Formula; Symmetry; Case; Functional; Result
ordered Mg0.25Hg0.75S; R3m; +2.4% biaxial strain in the (0001) plane; DFT-HSE06; "lattice constant a 4.253 Å; lattice constant c 39.71 Å; density 6.042 g/cm³; mean distance to the nearest neighbour 2.544 Å; shortest distance from Mg to its first shell of neighbours 2.455 Å; longest distance from Mg to its first shell of neighbours 2.533 Å"
Zr2Fe2GeSb; I-42d; -; MACE-MPA-0 (machine-learned potential); "shear modulus (Hill average) 55.93 GPa; Young's modulus (Hill average) 147.0 GPa; elastic constant C11 227.2 GPa; elastic constant C12 86.36 GPa; elastic constant C13 84.85 GPa; elastic constant C33 221.3 GPa"